Computed values

[r2SCAN+rVV10] amorphous ZrSiO4, reaction Si-O + H2 → Si-H + H-O of one molecule with one Si-O bond, at one 1.64 Å bond picked as typical, with the attacked Si bonded to 4 O, and the leaving O to 2 Si at an angle of 120° to the bond (remark: this method missed its lab check on reaction energies; a learned potential made the glass; other bonds change too; the search is unsure in glasses with a metal): net reaction energy E_rxn (reference: molecule in vacuum and empty glass matrix, negative values favorable) = 1.73 eV
[HSE06 hybrid DFT] beta-Ga2O3 [C2/m, monoclinic], defect pair of Fe substituting for Ga and Zr substituting for Ga, charge +1, spin 5/2, on the Ga site with 6 O at a mean 2.00 Å and the Ga site with 6 O at a mean 2.00 Å, about C1 symmetry, nucleus: Ga with 4 O at 1.83 to 1.86 Å, 3.29 Å from the atom with the most spin: ⁶⁹Ga quadrupole coupling constant = 13.6 MHz, electric field gradient asymmetry parameter = 0.65, spin density integrated over the atom's Voronoi cell = 0.006 electrons, s-orbital spin population in the atom's PAW sphere = 0.002 electrons, l = 1 component of the spin population in the atom's PAW sphere = 0.003 electrons, N_d↑ − N_d↓ in the atom's PAW sphere = 0.003 electrons
[PBEsol on HSE06 geometries] monoclinic O2Zr [P21/c, monoclinic], Se substituting for O, charge -1, spin 1/2, on the O site with 3 Zr at a mean 2.09 Å, about C1 symmetry, nucleus: Zr with 6 O at 2.14 to 2.27 Å and 1 Se at 2.49 Å, with the most spin (remark: hardly checked against measurements for such a metal; much of the isotropic part may be the PAW potential's error; the isotropic part is numerically unsure by about 3 MHz; the orbital term is left out, and may be large; the isotropic part lacks core polarization): isotropic component of the ⁹¹Zr hyperfine tensor = 31.5 MHz
[HSE06 hybrid DFT] SiO2 film on Si3N4, N atom (bonded to 3 Si at 1.72 to 1.74 Å; 2.5 Å from the defect's centre; 3.2 Å into the amorphous Si3N4 from the interface) at an N dangling bond (backed by two Si) with Se in place of the N (charge 0; 5.6 Å into the amorphous Si3N4 from the interface) in a stack (remark: one small model of the interface): net charge on N from ground-state IAO population analysis = -1.17 e
[RPBE] Sb3 cluster adsorbed on clean ZrN(100), lowest form found, unreacted with the surface (remark: the same calculation in r2SCAN+rVV10 missed its lab check; the program warned about an electronic state): energy to remove one atom from the cluster as an isolated adatom = 0.31 eV
[rev-vdW-DF2] a 3-atom Zn cluster on bare β-Si3N4(0001), unreacted with the surface (remark: the same calculation in r2SCAN+rVV10 missed its lab check; the surface is metastable, as it has a lower form): energy change on going from the flat-lying to the heaped or upright form = 1.98 eV
[optB88-vdW//rev-vdW-DF2] Hf(C₅H₅)(N(CH3)2)3 adsorbed on the HfN(100) slab with both Hf and N in its terminating layer (remark: the same calculation in rev-vdW-DF2 missed its lab check on binding energies; some starts fell apart, so it may be short-lived): ΔG_ads (harmonic approximation, 200 °C, 10 Pa) = -0.78 eV, ΔG_ads (harmonic approximation, 300 °C, 10 Pa) = -0.40 eV, ΔG_ads (harmonic approximation, 400 °C, 10 Pa) = -0.03 eV
[rev-vdW-DF2] Al(CH3)2* + RuCl4* → Al(CH3)2Cl* + RuCl3* step on the (110) surface of RuAl with mixed Al/Ru termination: length of the breaking Ru-Cl bond in the transition state = 2.81 Å, Al-Cl separation at the saddle point for the nascent bond = 2.48 Å, absolute value of the transition-state imaginary frequency, frozen slab = 109 1/cm, net atomic Bader charges summed over the adsorbate in the transition state = -1.29 e, ΔZPE‡ (forward) = -0.01 eV
[r2SCAN+rVV10] amorphous InGaZnO4 surface with 6.9 OH groups per nm², band of the rock of SiH2 bonded to two O (mixed with the skeletal bend at SiH2 bonded to two O; one mode per cell) at the reacting site after the step O-SiH2(NEt2)* + H2O → O-SiH2(OH)* + HNEt2 (earlier: SiH2(NEt2)2 binds at O-H and loses NEt2 as HNEt2), 1.2 nm² cell (remark: such values missed their lab check in r2SCAN+rVV10; one small patch, and a learned potential made the glass; the product may have lower forms): harmonic wavenumber = 739 1/cm, harmonic band position after H → D exchange = 610 1/cm
[ωB97M-V/SMD//B3LYP-D4] wet-chemical oxidation of the Si-Si bond in the SiGe model cluster SiF3-Si(GeH3)3 by aqueous HO2⁻, 3 further explicit waters, etchant at 1 mol/L, multistep oxidation (remark: this method missed its lab check): electronic energy of the pre-reaction complex with respect to the separated reactants = -33.7 kJ/mol, E_el(adduct intermediate) − E_el(separated reactants) = -123.1 kJ/mol, ΔE_TS2 vs. isolated reactants, Si-O formation + Si-Si scission + O-O scission + H transfer = -81.2 kJ/mol, ΔE_el(separated reactants → product complex) = -653.1 kJ/mol
[r2SCAN+rVV10] pristine GaSb(110) surface, etch step (*Cl)(*SbCl)GaCl2 → the surface without it + GaCl3(g) (GaCl3 leaving; once the site has reacted with 3 Cl2), 1.58 nm² cell (remark: not checked against measurements; it's only for a move to another site; other bonds change too): energy change of the surface reaction up to the adsorbed products, without desorption = -1.18 eV
[rev-vdW-DF2] splitting of surface-bound SiHCH3 into surface-bound SiCH3 and one hydrogen adatom on the molybdenum/silicon-terminated (110) face of tetragonal MoSi2 (remark: not checked against measurements): reaction energy for separately adsorbed reactants and products = 0.13 eV
[HSE06 hybrid DFT] zincblende GaP, defect pair of a Ga vacancy and H at an interstitial site, charge -1, spin 1/2, about Cs symmetry, nucleus: Ga with 4 P at 2.35 to 2.38 Å, 2.35 Å from the atom with the most spin, mean of 2 alike (remark: the isotropic part lacks core polarization): A_iso(⁶⁹Ga) = -42.6 MHz, anisotropic part (A∥ − a_iso)/2 of the ⁶⁹Ga hyperfine interaction = 3.45 MHz
[r2SCAN+rVV10] TiO2:Ga,Mo (α-PbO2 type, 2 Ga_Ti + 1 Mo_Ti per 16 f.u.), lowest arrangement found, stress-free, space group P1 (remark: not checked against measurements; the α-PbO2-type cell's phonons weren't tested): length of the shortest cell axis = 4.534 Å, middle value of the three lattice constants = 4.891 Å, longest lattice parameter = 5.510 Å, V per formula unit = 30.54 Å3, largest deviation of an atom from its ideal position = 0.13 Å
[HSE06+D3(BJ)] O vacancy near the interface between amorphous Al2O3 and monolayer WSe2, Al2O3 on top, 1.7 Å into the amorphous Al2O3 from interface 1 (remark: one site in one model; a lower structure may be missing; this method missed its lab check): energy separation from the monolayer WSe2 VBM up to the (+2/0) transition level = 0.14 eV
[HSE06 on r2SCAN geometries] amorphous In-Zn oxide (In:Zn = 1:3), O atom (bonded to 2 In and 2 Zn; 3.30 Å from the defect) at interstitial H (charge +1; as a hydroxyl; nearest metals Zn at 2.3 Å, Zn at 2.4 Å, In at 2.6 Å, In at 2.8 Å and In at 2.9 Å) (remark: such values missed their lab check; a learned potential made the glass): nuclear quadrupole coupling constant C_Q of ¹⁷O = -2.99 MHz
[HSE06 hybrid DFT] H_O in a-InWO (In:W = 14:1) (remark: a learned potential made the glass; not checked against measurements; only 4 of 12 sites gave a value): spread (1σ) over sites in the reaction energy per H of H2 gas filling the vacancy, with charge 0 empty and +1 filled and the Fermi energy at the CBM = 0.45 eV
[rev-vdW-DF2] CoCp2 adsorbed on bare TiN(111), ending in Ti, coverage 1.08 per nm², intact (remark: partly dissociated, with a bond stretched by over 18%): shortest adsorbate–surface Co–Ti distance = 2.29 Å
[HSE06 hybrid DFT] 4H-CSi, defect pair of Cl substituting for C and Mg substituting for Si, 4H polytype, charge 0, spin 1/2, on the hexagonal site of C and the quasi-cubic site of Si, about C1 symmetry, nucleus: Si with 3 C at 1.83 Å, 1 Cl at 2.47 Å and 3 Si at 2.61 to 2.64 Å, with the most spin (remark: the isotropic part lacks core polarization): weakest principal silicon-29 hyperfine coupling = -63.8 MHz, ²⁹Si A-tensor principal component of second-largest magnitude = -63.8 MHz, ²⁹Si HF tensor principal value A_ii (largest in magnitude) = -206 MHz
[HSE06 hybrid DFT] rutile O2Sn [P42/mnm, tetragonal], defect pair of Al substituting for Sn and Ta substituting for Sn, charge +1, spin 1/2, about Cs symmetry, nucleus: Ta with 6 O at 1.92 to 2.06 Å, part of the defect, 4.7 Å from the atom with the most spin (remark: transition-metal guests' couplings missed their lab check; the PAW potential made test molecules' isotropic parts too large; the isotropic part lacks core polarization; in a test radical the isotropic part was over 25% off the all-electron value): isotropic hyperfine coupling constant of ¹⁸¹Ta = -0.57 MHz
[rev-vdW-DF2] reaction Rh(C2H4)2(Cp)* → Rh(C2H4)2* + (Cp)* on Rh(100) (remark: the barrier may be too low, as DFT didn't follow the whole path): length of the breaking Rh-C bond in the transition state = 2.81 Å, absolute value of the transition-state imaginary frequency, frozen slab = 18 1/cm, net atomic Bader charges summed over the adsorbate in the transition state = -0.24 e, ΔZPE‡ (forward) = 0.00 eV
[LAK on r2SCAN geometries] a-InZnO (In:Zn = 1:2), O atom (bonded to 3 In and 1 Zn at 1.92 to 2.48 Å), defect-free, quenched sample 5 (remark: such values missed their lab check; a learned potential made the glass): nuclear quadrupole coupling constant C_Q of ¹⁷O = -1.88 MHz
[r2SCAN+rVV10//rev-vdW-DF2] dissociation of adsorbed SiH2I2 into SiH2I* and I* on Si-terminated CoSi2(111) bearing 3.6 CO per nm², 1.12 nm² cell (remark: the same calculation in rev-vdW-DF2 missed its lab check on clean surfaces' barriers): E_TS − E_IS, with the adsorbed reactant as initial state = 0.44 eV, reverse activation barrier from the separately adsorbed products = 1.45 eV, TS energy shift, covered minus clean surface, gas-referenced = 0.16 eV
[r2SCAN meta-GGA] a-InGaZnO (In:Ga:Zn = 1:1:2), O atom (bonded to 1 In, 1 Ga and 1 Zn; 3.65 Å from the defect) at an O vacancy (charge +2; the missing O was bonded to 2 In and 1 Ga; nearest metals In at 2.3 Å, In at 2.3 Å, Ga at 3.2 Å, Ga at 3.3 Å and Ga at 3.3 Å) (remark: such values missed their lab check; a learned potential made the glass; includes a lasting rearrangement of the glass): nuclear quadrupole coupling constant C_Q of ¹⁷O = 3.85 MHz, quadrupolar asymmetry parameter η_Q = 0.37